First-principles data

PET-OMAD-S (machine-learned potential) predicts that hexagonal ScAuGa in P6̄2m, #189 (remark: without LO-TO splitting) has a highest optical phonon frequency at Γ of 246 cm-1.

rVV10 predicts that triclinic C₅H₉I₄Hg₂NO₂ in P1, #1 (remark: without LO-TO splitting) has a highest optical phonon frequency at Γ of 3235 cm-1.

PET-OMat-S+D3(BJ) (machine-learned potential) gives cubic TiPdPb in F4̄3m, #216 (remark: without LO-TO splitting) a highest optical phonon frequency at Γ of 214 cm-1.

PBEsol predicts that orthorhombic PtGeO in Pca2₁, #29 (remark: without LO-TO splitting) has a highest optical phonon frequency at Γ of 550 cm-1.

SevenNet-l3i5 (machine-learned potential) predicts that tetragonal Cu₅Pt₃ in P4/mmm, #123 (remark: without LO-TO splitting) has a highest optical phonon frequency at Γ of 212 cm-1.

PET-OMat-S (machine-learned potential) predicts that VRuCu2 in P4/mmm (remark: without LO-TO splitting) has a highest optical phonon frequency at Γ of 253 cm-1.

PBEsol gives trigonal AcAgSeO₆ in P312, #149 (remark: without LO-TO splitting) a highest optical phonon frequency at Γ of 670 cm-1.

CHGNet 0.3.0 (machine-learned potential) predicts that cubic SrNi₃O₄ in Pm3̄n, #223 (remark: without LO-TO splitting) has a highest optical phonon frequency at Γ of 487 cm-1.